Simulation summary

| formula | symmetry | case | theory | remark | result |
|---|---|---|---|---|---|
| CoWP (010) surface | #62 | t_film = 7.5 Å | DFT-PBE | - | surface energy 2.5 J/m² |
| Pb3Cd2SeTe4 (11-20) surface | #166 | t_film = 8.8 Å | DFT-PBE | - | ionization potential 4.7 eV |
| ordered AlP0.5As0.5 (11-20) surface | #160 | t_film = 7.9 Å | DFT-PBE | - | ionization potential 5.5 eV |
| Mn3Ir | #194 | - | DFT-PBEsol | doubtful: it includes the strain energy of another functional's geometry | formation energy -0.2 eV per atom |